Cr2Mn3Al (P4/mmm) by r2SCAN (remark: elastically unstable) => elastic constant (C11) 77.8 GPa
tetragonal La2NTeF (I-4m2) by r2SCAN => electron polaron mass 1.3 m_e
monoclinic CuAs2O6 (C2/m) by r2SCAN => rms displacement along one axis at 0 K (Cu) 0.042 Å, rms displacement along one axis at 0 K (As) 0.032 Å, rms displacement along one axis at 0 K (O) 0.050 Å
orthorhombic Ca8Pd3Au2 (Cmmm) by r2SCAN => field gradient Vzz (Au) -6.79 ×10²¹ V/m², field gradient's asymmetry (Au) 0.03, quadrupole coupling size (Au) 89.8 MHz, highest NQR line (Au) 44.9 MHz
monolayer BiOCl contacted by ZrTe2 by r2SCAN+rVV10 with HSE06 band edges (remark: this method failed a lab check: a barrier's change between two contacts, against spectra) => electron barrier 0.249 eV
orthorhombic LiSr2PtN2 (Pmmm) by r2SCAN => daylight through a 10 nm film 64 %
monoclinic RbCaHgBr5 (C2/c) by r2SCAN+rVV10 => field gradient Vzz (Hg) -10.7 ×10²¹ V/m², field gradient's asymmetry (Hg) 0.23, quadrupole coupling size (Hg) 100 MHz, highest NQR line (Hg) 50.6 MHz
trigonal Ba3P6O6N8 (P-3), F atom occupying an O lattice site, in equilibrium with the competing phases the host would decompose into by r2SCAN with HSE06 band edges (remark: further charges may be stable) => formation energy with Fermi level at valence band top (charge +1) -0.73 eV